{"formula": "reaction Ir(acac)3(g) + 9/2 CH3CH(CH3)OH(g) → Ir(s) + 9/2 CH3C(CH3)O(g) + 6 CH3CHO(g) + 3/2 C2H4(g)", "case": "acac: acetylacetonate", "xc": "rev-vdW-DF2", "remark": "this method missed its lab check, putting depositions too far uphill", "electronic reaction energy [eV]": 4.85, "reaction free energy with each gas at 1 bar (200 °C) [eV]": -1.90, "reaction free energy with each gas at 1 bar (300 °C) [eV]": -3.13, "reaction free energy with each gas at 1 bar (400 °C) [eV]": -4.35}